{"compound": "α-quartz SiO₂(0001) with 9.7 Q2 silanols (OH groups) per nm²", "system": "etch step (*O)2Si(OH)2 + HF(g) + H2O(g) → (*O)2SiF(OH) + H2O(g) + H2O(g) (HF replacing OH, with H2O as the proton's relay), 1.44 nm² cell", "method": "ωB97M-V//r2SCAN+rVV10", "remark": "r2SCAN+rVV10 missed its lab check on barriers", "activation energy E_a, referenced to the adsorbed state [eV]": 0.78, "energy of the TS referenced to the separated reactants [eV]": -0.14, "reverse activation barrier relative to the adsorbed products [eV]": 1.00, "maximum energy climb along the path through desorption, from any state to a later one [eV]": 1.05}